Simulation summary

## NaLiFe2F6 in Amm2, spins ferromagnetic
LDA+U results
magnetization M: 0.80 μB/atom

## B2 MnPd
BLYP results
remark: not the ground state
magnetization M: 2.19 μB/atom

## Ta₂NbMoCo₈ in P3m1, trigonal, ε_[0001] = -0.8%, uniaxial
DFT (PBE) results
magnetization M: 0.46 μB/atom

## BiVSi₂S₂ in P4mm, tetragonal
RPBE results
magnetization M: 0.19 μB/atom

## CoRu in P3m1
DFT (PBE) results
magnetization M: 0.69 μB/atom

## PVTe4 in Cmmm, at 0.5 GPa
DFT (PBEsol) results
magnetization M: 0.17 μB/atom

## SrEu in Cmmm, orthorhombic
HSEsol results
magnetization M: 0.00 μB/atom

## CoPtAl2 in P4/mmm
DFT (LDA) results
magnetization M: 0.16 μB/atom